Simulation summary

r²SCAN+rVV10 predicts that the reaction Si-F + HBr → Si-Br + HF of one molecule with one Si-F bond in fluorinated silicate glass (SiOF) containing 7 at.% F (Si$_{36}$F$_8$O$_{68}$ cell) (at one 1.58 Å bond picked as typical, with the attacked Si bonded to F at 1.58, O at 1.60, O at 1.60 and O at 1.63 Å, and the leaving F to 1 Si, before the molecule comes) (remark: the glass is a bond-switching model) has a Bader charge on Si at the site of attack of 3.27 e and a leaving F Bader charge of -0.84 e. transition-state theory on rev-vdW-DF2//r²SCAN+rVV10 predicts that the reaction AlCl3(g) → AlCl2* + Cl* (dissociative adsorption) at the two atoms of one dimer (bare Si and bare Si) on otherwise H-covered Si(001)-2×1 (2.36 nm² cell) (remark: r2SCAN+rVV10 missed its lab check on barriers; the saddle may be that of another motion) has a base-10 logarithm of the forward reaction rate constant (s⁻¹) from the adsorbed complex at 400 °C of 11.4, a base-10 logarithm of the forward reaction rate constant (s⁻¹) from the adsorbed complex at 600 °C of 11.7, a base-10 logarithm of the forward reaction rate constant (s⁻¹) from the adsorbed complex at 800 °C of 11.9 and a base-10 logarithm of the forward reaction rate constant (s⁻¹) from the adsorbed complex at 1000 °C of 12.0. r²SCAN predicts that the arsenic interstitial in B-Ta$_2$O$_5$ has a nearest-neighbor As-O distance (charge state +5) of 1.79 Å, a nearest-neighbor As-O distance (charge state +3) of 1.90 Å and a nearest-neighbor As-O distance (charge state -1) of 2.02 Å. r²SCAN predicts that the bound B–vacancy pair, with the vacancy on the Si site, in WSi$_2$ (I4/mmm, No. 139) (B next to 5 Si and 5 W) has a Bader charge on B of -0.55 e and a Bader atomic volume of boron of 10.4 Å3. optB88-vdW//PBE0-D3(BJ) predicts that the gas-phase reaction Al(CH3CH(CH2)CH3)2(MeCp) → Al(CH3CH(CH2)CH3)(MeCp)(CH3) + CH3CHCH2 (remark: not checked against measurements) has a reaction enthalpy Δ$_r$H at T = 298 K of 75.7 kJ/mol. RPBE//rev-vdW-DF2 predicts that Al(N(CH3)2)(CH3)2 adsorbed on Mo(110) (remark: the same calculation in rev-vdW-DF2 missed its lab check; some starts fell apart, so it may be short-lived) has an adsorption energy E$_{ads}$ (negative = bound) of -0.86 eV and a formation energy relative to Al(s), CH$_4$(g), NH$_3$(g) and H$_2$(g) of 2.54 eV. PBE0-D3(BJ)//ωB97X-D3(BJ) predicts that the gas-phase ligand exchange Ir(acac)(CO)2 + BCl3 → IrCl(CO)2 + BCl2OC(CH3)(CHC(CH3)(O)) (acac: acetylacetonate) (remark: not checked against measurements) has a 298 K enthalpy of the transition structure for elementary step 1 of 2 on the singlet PES relative to infinitely separated reactants of -1.0 kJ/mol. HISS predicts that Ge on Si's site next to a vacancy of N in β-Si3N4 (P63/m) (on the N site with 3 Si neighbours at a mean 1.73 Å, net spin 1 μB at charge 0 and 0 μB at charge -1, in a metastable form at charge -1) (remark: such barriers missed their lab check, and real ones can be far lower) has a classical barrier for electron capture at charge state 0 (configuration-coordinate diagram) of 0.86 eV, a Marcus barrier height for electron trapping at the defect with charge 0 of 0.69 eV, a hole capture barrier E$_b$ (classical, CCD, initial charge state q = -1) of 1.55 eV and a Marcus activation energy for hole capture by the defect in charge state -1 of 1.10 eV. DD-PBE0 gives substitutional F at the O site in amorphous Ga$_2$O$_3$ (at an O site originally bonded to Ga at 1.82 Å, Ga at 1.84 Å, Ga at 1.89 Å, Fermi level at the conduction band minimum, against ½F2 and ½O2) (remark: a learned potential made the glass; not checked against measurements; one site in one model) an E$_f$ (q = +1) of 1.23 eV. r²SCAN+rVV10 gives Sr-doped m-Hf$_{0.5}$Zr$_{0.5}$O$_2$ (P21/c), 3.12 cat% Sr, with 1.56% compensating O vacancies (clamped to the polar phase's (111) plane at +3% biaxial strain, in its own lowest orientation, one quasi-random Zr16Hf15SrO63 cell) (remark: not checked against measurements) a computed band gap (counting any defect levels) of 4.10 eV. r²SCAN+rVV10 predicts that an N atom (bonded to 2 C, and to Ru of the surface) of intact adsorbed imidazole on clean Ru(0001) (coverage 0.99 per nm²) has a distance from N to its nearest bonded C neighbour of 1.37 Å, a maximum N–C bond length of 1.42 Å, a length of the N-Ru bond to the substrate of 2.14 Å and a height along the surface normal, measured from the adsorbate-free slab's topmost heavy atom of 2.2 Å. LAK ΔSCF on r²SCAN geometries predicts that an O atom (of a hydroxyl; neighbours Ga at 1.96 Å (which has 5 O), Zn at 2.07 Å (5 O), In at 2.55 Å (5 O); H at 1.000 Å; 1.0 Å from the defect) at interstitial H (charge -1; as a hydroxyl; nearest metals Ga at 2.6 Å, Zn at 2.6 Å, Zn at 2.8 Å, In at 2.9 Å and In at 3.1 Å) in amorphous form of InGaZnO$_4$ (remark: a learned potential made the glass; metals trap two of the electrons, and in HSE06 such forms are almost never as stable as charge +1; without the cell's charged background, about 0.2 eV higher per unit of positive charge) has an O 1s BE shift vs. mean O BE of the defect-free film of 0.63 eV. LAK + Boltzmann transport with a constant mean free path gives Ta$_2$Te$_3$ (C2/m, No. 12) (r2SCAN structure, axes b < c < a) (remark: the same calculation in r2SCAN missed its lab check; without dispersion, so weakly bound layers or chains may lie too far apart; so anisotropic that a polycrystal's value can lie far from the mean) an effective carrier density derived from the magnitude of the averaged Hall coefficient at 295 K of 0.488 ×10²² cm⁻³ and a Hall-effect mobility at 295 K per nm of carrier mean free path of 2.16 cm²/Vs. PBEsol on HSE06 geometries gives N on O's site next to interstitial H in monoclinic HfO2 (P21/c) (charge +1, spin 1/2, on the O site with 3 Hf at a mean 2.08 Å, about C1 symmetry, nucleus: Hf with 6 O at 2.03 to 2.21 Å and 1 N at 2.50 Å, 2.5 Å from the atom with the most spin) (remark: this charge is never the stable one) a spin-up minus spin-down electron count in the atom's Voronoi cell of 0.022 electrons. rev-vdW-DF2 on r²SCAN+rVV10 geometries gives the reaction Si-O + CH3OH → Si-OCH3 + H-O of one molecule with one Si-O bond in Si$_{27}$C$_{18}$O$_{45}$H$_{54}$ model of organosilicate glass (SiCOH) with a methyl-to-silicon ratio of 2:3 (at one 1.62 Å bond picked as typical, with the attacked Si bonded to 4 O, and the leaving O to 2 Si at an angle of 139° to the bond) (remark: not checked against measurements; the glass is a bond-switching model) a relative energy ΔE of the reactant complex (free gas + empty glass = 0) of -0.47 eV. RPBE//r²SCAN+rVV10 gives the etch step (*O)2SiF2 + HF(g) + HF(g) → (*O)SiF3 + *OH + HF(g) (HF breaking the Si-O back bond, with a second HF as the proton's relay; once the site has reacted with 1 HF) on SiO$_2$ (amorphous, free surface OH: 1.4 nm⁻²) (at the Si that starts bonded to F at 1.58, F at 1.58, O at 1.59 and O at 1.60 Å, whose 1.60 Å bond breaks, 1.45 nm² cell) (remark: r2SCAN+rVV10 missed its lab check on barriers; one patch of a glass that a learned potential made; one site of one small amorphous model; the surface is metastable, as it has a lower form) a transition state energy E$_{TS}$ referenced to the free reactants of 0.49 eV and a transition-state energy relative to the adsorbed products of 0.74 eV. r²SCAN+rVV10 on r²SCAN geometries predicts that an additional beryllium atom in the amorphous Al$_2$O$_3$ matrix (charge +2, mean over cells) (remark: not checked against measurements; a learned potential made the glass) has a migration barrier over 10 Å from the lowest-energy site of 2.55 eV. rev-vdW-DF2//r²SCAN+rVV10 predicts that the reaction HBr(g) → HBr(surface, split or whole) on initially bare rutile TiO2(110), after adsorbing 5.2 HBr per nm² (1.15 nm² cell) (remark: not checked against measurements; sensitive to the slab's thickness) has a cumulative average reaction energy up to this coverage, starting from zero of -0.87 eV and an interval-averaged reaction energy (coverage from 3.5/nm² to the current coverage) of -0.31 eV. CCSD(T)//PBE0-D3(BJ) predicts that the gas-phase reaction SeH(OEt) → SeH2 + MeCHO (remark: not checked against measurements) has a reaction enthalpy ΔH$_r$ at T = 298 K of -44.1 kJ/mol. BEEF-vdW on rescaled rev-vdW-DF2 geometries gives inward transport of oxygen atoms at the (111)-oriented iridium surface (the most weakly bound atom of an adsorbed layer of 5.2 O atoms/nm² (3 per cell), with the others left on the surface, from its most stable site on the surface to that up to 2.15 Å deep) (remark: not checked against measurements) an overall activation energy (no ZPE) of 2.99 eV. GGA-PBEsol gives the band of the Al-O stretch of OH bonded to two Al (3 modes per cell) at the reacting site after the step O-H* + Hf(MeCp)2Me(OMe) → O-Hf(MeCp)2(OMe)* + CH4 on hydroxylated α-Al$_2$O$_3$(0001) (15.3 bridging OH/nm²) (1.4 nm² cell) (remark: the product may have lower forms) a d$_{avg}$ of the bonds involved in the stretching mode of 1.799 Å. r²SCAN predicts that a Ga atom (bonded to 4 O; 3.39 Å from the defect) at interstitial H (charge -1; as H on metal; nearest metals In at 1.7 Å, In at 3.1 Å, In at 3.2 Å, Ga at 3.4 Å and Ga at 3.5 Å) in amorphous 2:2:1 indium-gallium-zinc oxide (remark: not checked against measurements; a learned potential made the glass; usually not the lowest form at this charge; includes a lasting rearrangement of the glass; without the cell's charged background, about 0.2 eV higher per unit of positive charge; with the core hole its sign may differ) has an initial-state Ga 1s core-level binding energy shift relative to the Ga average in the defect-free film of 0.52 eV and an initial-state ΔBE(Ga 1s) vs. the same atom without the defect of 0.21 eV. r²SCAN predicts that a Ga atom (bonded to 4 O; to 5 O without the defect; 3.27 Å from the defect) at an O vacancy holding two H (charge 0; as two H on metals; the missing O was bonded to 1 In and 2 Ga; nearest metals Ga at 1.9 Å, In at 2.4 Å, In at 3.1 Å, Ga at 3.3 Å and Ga at 3.4 Å) in amorphous indium-gallium oxide (1:2 In:Ga) (remark: not checked against measurements; a learned potential made the glass; includes a lasting rearrangement of the glass; with the core hole its sign may differ) has an initial-state Ga 1s core-level binding energy shift relative to the Ga average in the defect-free film of 0.04 eV and an initial-state ΔBE(Ga 1s) vs. the same atom without the defect of -0.07 eV. transition-state theory on HSE06-D3(BJ)//r²SCAN+rVV10 gives the reaction Ga(CH3)2* → GaCH3* + CH3* (decomposition of an adsorbed fragment; the group's CH3 moves to a surface Ga atom that is bonded to its site, and its Ga atom bonds to a surface As atom that is two bonds from its site) at two bonded surface atoms (Ga-CH3 and As-Ga(CH3)2) on otherwise adsorbate-free GaAs(110) surface (1.35 nm² cell) (remark: r2SCAN+rVV10 missed its lab check on barriers; a lower path may exist) a log10 of k in 1/s for the activated step at a temperature of 400 °C of 7.5, a log10 of k in 1/s for the activated step at a temperature of 550 °C of 8.4 and a log10 of k in 1/s for the activated step at a temperature of 700 °C of 9.1. r²SCAN-D4/SMD//B3LYP-D4 with 12 explicit outer waters gives the dissociation of C$_5$H$_9$NO$_2$ into H⁺ and C$_5$H$_8$NO$_2$⁻ in aqueous solution (ligand, in any protonation state: L-prolinate) (remark: the method's mean absolute error on like measurements is 2.0 log units) a negative base-10 logarithm of the acid dissociation constant at 25 °C of 8.3. rev-vdW-DF2 gives bond scission in CH$_3$NH* to give CH$_3$* and NH* on ZrSi$_2$(021) with Si termination (axis convention c < a < b) a C-N bond length in the transition state (breaking bond) of 2.09 Å, a modulus of the imaginary harmonic frequency of the transition structure on a rigid slab of 601 1/cm, a net QTAIM charge on the adsorbate in the transition state of -1.10 e and a change in forward activation energy on including zero-point energy of -0.14 eV. r²SCAN-D4/SMD//B3LYP-D4 predicts that the aqueous cleavage of the Si-N bond of Si(NH2)3-NHSiH3 (a cluster model of silicon nitride) by water (helped by HF) (3 further explicit waters, etchant at 1 mol/L, associative path) (remark: this method missed its lab check; in ωB97M-V/SMD it lies below a neighboring minimum, so is no barrier from that side) has a Gibbs free energy of TS2 (2 H transfers) relative to the separated reactants at 25 °C of 0.4 kJ/mol. harmonic transition-state theory on RPBE//rev-vdW-DF2 predicts that SiHCl$_3$* → SiCl$_3$* + H* on the Mo/Si-terminated (110) surface of tetragonal MoSi$_2$ (remark: the saddle is mainly another motion than the bond's breaking) has a log10 of the rate constant of the forward reaction in s⁻¹ at 200 °C of 10.2, a log10 of the rate constant of the forward reaction in s⁻¹ at 300 °C of 10.5, a log10 of the rate constant of the forward reaction in s⁻¹ at 400 °C of 10.8, a log10(k$_{rev}$/s⁻¹) at 300 °C, per site at unit coverages of 11.1 and a log10 γ at 300 °C, γ = reaction probability per gas-surface collision of -0.5. HSE gives a boron atom occupying a carbon lattice site in 3C-SiC (F$\bar{4}$3m, No. 216) (3C polytype, charge +1, spin 1, about C3v symmetry, nucleus: C with 4 Si at 1.88 to 1.89 Å, 6.16 Å from the atom with the most spin, mean of 6 alike) (remark: the ground state is unsure) an isotropic ¹³C hyperfine coupling constant of 1.46 MHz, a dipolar ¹³C hyperfine coupling constant T (A∥ = a$_{iso}$ + 2T) of 1.09 MHz, a spin-up minus spin-down electron count in the atom's Voronoi cell of 0.018 electrons, a N$_s$↑ − N$_s$↓ in the atom's PAW sphere of 0.001 electrons and a p contribution to the site's PAW-sphere spin magnetisation of 0.011 electrons. r²SCAN+rVV10//rev-vdW-DF2 gives the reaction SiHF3* → SiHF2* + F* on Ni-terminated δ-Ni2Si(100) (axes b < a < c) (remark: not checked against measurements) a surface reaction energy ΔE, each adsorbate in its own cell of 0.31 eV. ωB97M-V//ωB97X-D3(BJ) predicts that gaseous Si(nPr)Cl (name: chloro(propyl)silicon) (remark: not checked against measurements) has a vertical IE of 8.63 eV, an adiabatic ionization potential of 8.18 eV, a vertical electron affinity of 0.53 eV and an anion vertical electron detachment energy (VEDE) of 0.97 eV. transition-state theory on optB88-vdW//r²SCAN+rVV10 gives the reaction Ru(tmm)(CO)3 → Ru(tmm)(CO)2* + CO (Ru(tmm)(CO)3 = tricarbonyl(trimethylenemethane)ruthenium) at a full inhibitor layer of acetylacetone (enol) (bound by Hacac + OH* → C5H7O2* + H2O; 2.8 per nm²) on Cu$_2$O(100) with 5.6 bridging OH/nm² (model of native copper oxide) (1.43 nm² cell, gas at 10 Pa) (remark: not checked against measurements; a higher saddle may lie on the way; from a constrained structure, not a true saddle; the constraint may raise the top; with estimated vibrations) a log10 of the net rate per site in s⁻¹ at 150 °C, ignoring competing reactions of -33.4, a log10 of the net rate per site in s⁻¹ at 250 °C, ignoring competing reactions of -27.2 and a log10 of the net rate per site in s⁻¹ at 350 °C, ignoring competing reactions of -23.0.